Simulation summary

melt-quenched amorphous O57.14Al28.57Mg14.29, Ti_Mg, average over sites | HSE (remark: this method failed its lab check; a learned potential made the glass; often metastable; the carrier often lies away from the defect) | transition level above valence band (0/-1): 5.29 eV | transition level below conduction band (0/-1): -0.11 eV
amorphous Ta2O5, I on O's site, mean over sites | HSE (remark: this method failed its lab check; a learned potential made the glass; the carrier often lies away from the defect) | transition level above valence band (+1/-1): 4.29 eV | transition level below conduction band (+1/-1): 0.59 eV